First-principles data

wurtz-stannite copper zinc silicon sulfide / GW (G0W0@r2SCAN) / theoretical width of the largest electronic gap close to EF: 2.221 eV / theoretical HOMO-LUMO energy gap ΔEHL: 2.221 eV; vs expt.: band gap 3.25 eV (orthorhombic, wurtzite-derived)
CdZn2Te3 (C222_1), neutral Zn monovacancy (V_Zn) (site 2 of 2), supercell size: 24 atoms, reference: pure elements / MACE-MPA-0 (machine-learned potential) / E_f: 1.63 eV
Mn2CoAl (F-43m), Li substitutional on Co (Li_Co), substituted fraction x = 1/8 / HSE06 (remark: doubtful: the moment doesn't fit the electron count, so bands are partly filled on this k-mesh) / theoretical HOMO-LUMO energy gap ΔEHL: 0.000 eV / total spin moment ms of the cell: 66.77 Bohr magnetons / maximum atom-resolved spin moment: 3.853 Bohr magnetons
MgZrPd2(110) surface (P4/mmm), t_film = 6.8 Å / PBEsol / density of electronic states g(E) within roughly 0.2 eV on either side of the Fermi level: 0.481 states/eV per atom